Simulation summary

* La2CuAuIn2Ga4 (No. 25), (1,1) superlattice: optPBE-vdW DOS within ~0.4 eV of EF 0.338 states/eV per atom
* HfTiTe3 (No. 11): DFT-r2SCAN DOS within ~0.4 eV of EF 0.624 states/eV per atom
* ordered ZnSe0.5S0.5 (No. 129), (4,4) superlattice: DFT-PBEsol DOS within ~0.4 eV of EF 0.261 states/eV per atom
* RuWO4 (Cmmm), 1 + 1 superlattice: SCAN+rVV10 DOS within ~0.4 eV of EF 0.411 states/eV per atom
* ordered Mo0.5W0.5BO4 (No. 81), (1,1) superlattice: DFT-r2SCAN DOS within ~0.4 eV of EF 0.237 states/eV per atom, spin polarization ratio near the Fermi energy 79.93 %, maximum local spin moment 1.401 Bohr magnetons
* DyCo2BC (No. 107): HSE12 DOS within ~0.4 eV of EF 0.220 states/eV per atom, spin polarization ratio near the Fermi energy 23.68 %, maximum local spin moment 5.096 Bohr magnetons
* MnOF2 (No. 123): DFT-PBEsol DOS within ~0.4 eV of EF 0.377 states/eV per atom, spin polarization ratio near the Fermi energy 69.97 %, maximum local spin moment 2.842 Bohr magnetons
* TaNbFe (No. 69): DFT-HSE06 (remark: doubtful: the average over energy may be far from the value at the Fermi level itself, and can even change the other way) DOS within ~0.4 eV of EF 0.705 states/eV per atom
* Ba2CaIn2Sb4 (No. 12): DFT-r2SCAN DOS within ~0.4 eV of EF 0.204 states/eV per atom
* TaNbCo (No. 127), (1,1) superlattice: DFT-HSE06 DOS within ~0.4 eV of EF 0.662 states/eV per atom
* ZrTaSiGe3 (No. 25), (1,1) superlattice: DFT-HSE06 DOS within ~0.4 eV of EF 0.353 states/eV per atom
* ordered Fe2Rb0.5K0.5Se2 (No. 129), (2,2) superlattice: DFT-r2SCAN DOS within ~0.4 eV of EF 0.607 states/eV per atom, spin polarization ratio near the Fermi energy -43.80 %, maximum local spin moment 3.095 Bohr magnetons
* AgCu2I2Br2 (No. 35), (1,1) superlattice: DFT-HSE06 (remark: doubtful: the average over energy may be far from the value at the Fermi level itself, and can even change the other way) DOS within ~0.4 eV of EF 0.556 states/eV per atom
* Sr2Ag2AsBi (No. 156): OFR2 DOS within ~0.4 eV of EF 0.085 states/eV per atom
* ordered Ba0.5Sr0.5CuSi2 (No. 12), (2,2) superlattice: DFT-HSE06 DOS within ~0.4 eV of EF 0.300 states/eV per atom
* ZrTaNbN (P21/m), 2 + 2 superlattice: BEEF-vdW DOS within ~0.4 eV of EF 0.722 states/eV per atom